Q: What does transition-state theory on HSE06-D3(BJ)//r2SCAN+rVV10 give for the reaction AsH3(g) + Cl* → AsH2* + HCl(g) (exchange with a surface group; the two bonds swap partners) at a surface Si atom on Cl-covered Si(001)-2×1 (2.36 nm² cell) (remark: not checked against measurements)?
A: The log10 of the pseudo-first-order rate constant (s⁻¹) for reaction of a free site with the gas at 1 Torr and 400 °C is -3.9, the log10 of the pseudo-first-order rate constant (s⁻¹) for reaction of a free site with the gas at 1 Torr and 600 °C is -2.3, the log10 of the pseudo-first-order rate constant (s⁻¹) for reaction of a free site with the gas at 1 Torr and 800 °C is -1.3 and the log10 of the pseudo-first-order rate constant (s⁻¹) for reaction of a free site with the gas at 1 Torr and 1000 °C is -0.5.

Q: What does transition-state theory on HSE06-D3(BJ)//r2SCAN+rVV10 give for the etch step (*Ge)(*GeH)(*Si)SiH + HCl(g) → (*Ge)(*GeH)(*Si)SiCl + H2(g) (HCl replacing H) on Si0.5Ge0.5(100)-(2×1), with one H on each dimer atom (at a site where one Si atom starts bonded to H at 1.49, Si at 2.36, Ge at 2.40, Ge at 2.45 Å, 1.22 nm² cell) (remark: r2SCAN+rVV10 missed its lab check on barriers; one random arrangement of the alloy)?
A: The log10 of the rate of passing over the activation barrier in s⁻¹ per available site, gas reactant at 1 Torr, 25 °C is -14.1, the log10 of the rate of passing over the activation barrier in s⁻¹ per available site, gas reactant at 1 Torr, 250 °C is -6.6, the log10 of the rate of passing over the activation barrier in s⁻¹ per available site, gas reactant at 1 Torr, 600 °C is -2.5, the common logarithm of the elementary-step rate constant in s⁻¹ at 25 °C, referenced to the adsorbed state is -8.3 and the common logarithm of the elementary-step rate constant in s⁻¹ at 250 °C, referenced to the adsorbed state is 0.5.

Q: What does transition-state theory on rev-vdW-DF2//r2SCAN+rVV10 give for the etch step (*O)2SiF(OH) + HCl(g) → (*O)2SiClF + H2O(g) (HCl replacing OH) on amorphous SiO₂ with a surface OH concentration of 4.1 × 10¹⁴ cm⁻² (initial Si site coordination: 1 F at 1.59 Å + 3 O at 1.59/1.61/1.63 Å, A_cell = 1.45 nm²) (remark: r2SCAN+rVV10 missed its lab check on barriers; one patch of a glass that a learned potential made; one site of one small amorphous model; the reference surface relaxed to a lower form; the surface is metastable, as it has a lower form)?
A: The log10 of the rate of passing over the activation barrier in s⁻¹ per available site, gas reactant at 1 Torr, 25 °C is -6.4, the log10 of the rate of passing over the activation barrier in s⁻¹ per available site, gas reactant at 1 Torr, 250 °C is -2.8, the log10 of the rate of passing over the activation barrier in s⁻¹ per available site, gas reactant at 1 Torr, 600 °C is -0.9, the common logarithm of the elementary-step rate constant in s⁻¹ at 25 °C, referenced to the adsorbed state is -1.4, the common logarithm of the elementary-step rate constant in s⁻¹ at 250 °C, referenced to the adsorbed state is 4.1 and the common logarithm of the elementary-step rate constant in s⁻¹ at 600 °C, referenced to the adsorbed state is 6.9.